Calculated properties

- clean Ru(101̄0), reaction Ru(EtCp)2 → C14H17Ru* + H* (by C-H scission; Ru(EtCp)2 = bis(ethylcyclopentadienyl)ruthenium) at a full inhibitor layer of (dimethylamino)trimethylsilane (bound by SiMe3(NMe2) → SiC5H14N* + ½ H2; 2.2 per nm²), 0.92 nm² periodic slab, gas held at 10 Pa: transition-state theory on r2SCAN+rVV10 (remark: not checked against measurements; assumes that the H is carried off; its electronic state is in doubt; r2SCAN+rVV10's magnetism here may be an artefact; with estimated vibrations) log10(net TOF / s⁻¹) at 150 °C, without competing reactions 4.2, log10(net TOF / s⁻¹) at 250 °C, without competing reactions 3.9, log10(net TOF / s⁻¹) at 350 °C, without competing reactions 3.4
- Mo(110)-(2×1)-O (0.5 ML, threefold hollow sites), reaction Ru(tmm)(CO)3 → Ru(tmm)(CO)2* + CO* (Ru(tmm)(CO)3 = tricarbonyl(trimethylenemethane)ruthenium) at a full inhibitor layer of (dimethylamino)trimethylsilane (bound by SiMe3(NMe2) → SiC3H9* + C2H6N*; 1.1 per nm²), less one molecule per cell,, 1.82 nm² periodic slab, gas held at 10 Pa: transition-state theory on r2SCAN+rVV10 (remark: not checked against measurements; the product can fall back, so it assumes a further step that takes 1 s; with estimated vibrations) log10(net TOF / s⁻¹) at 150 °C, without competing reactions -1.3, log10(net TOF / s⁻¹) at 250 °C, without competing reactions -4.0, log10(net TOF / s⁻¹) at 350 °C, without competing reactions -5.8
- hydroxylated m-HfO₂(1̄11) (2.3 terminal OH/nm², 2.3 bridging OH/nm²), reaction Ru(tmm)(CO)3 → RuC7H6O3* (in which the surface's O-H bond parts; Ru(tmm)(CO)3 = tricarbonyl(trimethylenemethane)ruthenium) at a full inhibitor layer of (dimethylamino)trimethylsilane (bound by SiMe3(NMe2) + H* → SiC3H9* + C2H7N; 3.1 per nm²), less one molecule per cell,, 1.31 nm² periodic slab, gas held at 10 Pa: transition-state theory on r2SCAN+rVV10 (remark: not checked against measurements; the product can fall back, so it assumes a further step that takes 1 s; the reference layer relaxed to a lower form; with estimated vibrations) log10(net TOF / s⁻¹) at 150 °C, without competing reactions -8.5, log10(net TOF / s⁻¹) at 250 °C, without competing reactions -9.8, log10(net TOF / s⁻¹) at 350 °C, without competing reactions -10.6
- bare (100) face of TiN, reaction Ru(EtCp)2 → C14H17Ru* + H* (by C-H scission, on the surface's metal atoms; Ru(EtCp)2 = bis(ethylcyclopentadienyl)ruthenium) at a full inhibitor layer of CF3C2H4SH (bound by CF3C2H4SH → C3H4SF3* + ½ H2; 5.6 per nm²), 1.78 nm² periodic slab, gas held at 10 Pa: transition-state theory on optB88-vdW//r2SCAN+rVV10 (remark: not checked against measurements; from a constrained structure, not a true saddle; the final products' energy is unknown; with estimated vibrations) log10(net TOF / s⁻¹) at 150 °C, without competing reactions -70.5, log10(net TOF / s⁻¹) at 250 °C, without competing reactions -57.2, log10(net TOF / s⁻¹) at 350 °C, without competing reactions -48.1
- amorphous InGaZnO₄ surface bearing 6.9 OH groups per nm², reaction O-H* + HfCp(NMe2)3 → O-Hf(C5H5)(NMe2)2* + HNMe2 (HfCp(NMe2)3 = (cyclopentadienyl)tris(dimethylamido)hafnium), 1.16 nm² periodic slab, gas held at 10 Pa: transition-state theory on optB88-vdW//r2SCAN+rVV10 (remark: r2SCAN+rVV10 missed its lab check on sticking probabilities; a lower path may exist; one patch of a glass that a learned potential made; the slab has a lower form; with estimated vibrations) log10(net TOF / s⁻¹) at 150 °C, without competing reactions 1.4, log10(net TOF / s⁻¹) at 250 °C, without competing reactions 3.5, log10(net TOF / s⁻¹) at 350 °C, without competing reactions 4.0, log10(net TOF / s⁻¹) at 450 °C, without competing reactions 3.9
- bare Cu(111), reaction HfCl4 → HfCl3* + Cl* at a full inhibitor layer of 1,2-ethanedithiol (bound by ethanedithiol → C2H5S2* + ½ H2; 6.1 per nm²), less one molecule per cell,, 1.48 nm² cell, gas at 10 Pa: transition-state theory on rev-vdW-DF2//r2SCAN+rVV10 (remark: not checked against measurements; a surface atom is drawn up, over an unknown barrier; an unconfirmed saddle; the product can fall back, so it assumes a further step that takes 1 s; the reference layer relaxed to a lower form; with estimated vibrations) log10(net TOF / s⁻¹) at 150 °C, without competing reactions -22.5, log10(net TOF / s⁻¹) at 250 °C, without competing reactions -20.4, log10(net TOF / s⁻¹) at 350 °C, without competing reactions -19.0
- clean W(110), reaction C8H17S* + H2O → OctSH + OH* at a full inhibitor layer of 1-octanethiol (bound by OctSH → C8H17S* + ½ H2; 6.1 per nm²), 1.48 nm² periodic slab, gas held at 10 Pa: transition-state theory on r2SCAN+rVV10 (remark: this method missed its lab check on layers' densities and losses; a higher saddle may lie on the way; other bonds change too) log10(net TOF / s⁻¹) at 150 °C, without competing reactions -17.1, log10(net TOF / s⁻¹) at 250 °C, without competing reactions -12.1, log10(net TOF / s⁻¹) at 350 °C, without competing reactions -8.9, log10(net TOF / s⁻¹) at 450 °C, without competing reactions -6.9
- Si(110), with one H on each top Si atom, reaction Si-H* + Ru(dmbd)(CO)3 → Si-Ru(CO)3(dmbd·H)* (Ru(dmbd)(CO)3 = tricarbonyl(2,3-dimethylbutadiene)ruthenium), 1.25 nm² cell, gas at 10 Pa: transition-state theory on r2SCAN+rVV10 (remark: this method missed its lab check on sticking probabilities; the product can fall back, so it assumes a further step that takes 1 s; with estimated vibrations) log10(net TOF / s⁻¹) at 150 °C, without competing reactions -18.4, log10(net TOF / s⁻¹) at 250 °C, without competing reactions -17.5, log10(net TOF / s⁻¹) at 350 °C, without competing reactions -16.9, log10(net TOF / s⁻¹) at 450 °C, without competing reactions -16.4
- amorphous SiO2 with 4.1 OH per nm², reaction O-H* + SiH2I2 → O-SiHI2* + H2 at a full inhibitor layer of (dimethylamino)trimethylsilane (bound by SiMe3(NMe2) + H* → SiC3H9* + C2H7N; 2.8 per nm²), less one molecule per cell,, 1.45 nm² cell, gas at 10 Pa: transition-state theory on rev-vdW-DF2//r2SCAN+rVV10 (remark: not checked against measurements; a higher saddle may lie on the way; an unconfirmed saddle; one patch of a glass that a learned potential made; the slab has a lower form; with estimated vibrations) log10(net TOF / s⁻¹) at 250 °C, without competing reactions -14.6, log10(net TOF / s⁻¹) at 400 °C, without competing reactions -11.6, log10(net TOF / s⁻¹) at 550 °C, without competing reactions -9.6
- amorphous MoO3 with 4.1 OH per nm² (a model of molybdenum's native oxide), reaction [C2H3O2]* + MoO2Cl2 → Cl* + [C2H3O2]MoO2Cl* at a full inhibitor layer of acetic acid (bound by AcOH + OH* → C2H3O2* + H2O; 4.1 per nm²), 1.46 nm² cell, gas at 10 Pa: transition-state theory on rev-vdW-DF2//r2SCAN+rVV10 (remark: not checked against measurements; a structure isn't fully relaxed; from a constrained structure, not a true saddle; one patch of a glass that a learned potential made; the product can fall back, so it assumes a further step that takes 1 s; the reference layer relaxed to a lower form; with estimated vibrations) log10(net TOF / s⁻¹) at 250 °C, without competing reactions -7.9, log10(net TOF / s⁻¹) at 400 °C, without competing reactions -9.3, log10(net TOF / s⁻¹) at 550 °C, without competing reactions -10.2
- OH-covered wurtzite CoO(0001) (5.7 bridging OH/nm²) as a model for the native oxide on Co, reaction O-H* + MoO2Cl2 → O-MoO2Cl* + HCl at a full inhibitor layer of butylphosphonic acid (bound by BuPO3H2 → PC4H10O3* + H*; 2.8 per nm²), less one molecule per cell,, 1.40 nm² periodic slab, gas held at 10 Pa: transition-state theory on HSE06-D3(BJ)//r2SCAN+rVV10 (remark: not checked against measurements; with estimated vibrations) log10(net TOF / s⁻¹) at 250 °C, without competing reactions 4.2, log10(net TOF / s⁻¹) at 400 °C, without competing reactions 4.2, log10(net TOF / s⁻¹) at 550 °C, without competing reactions 4.1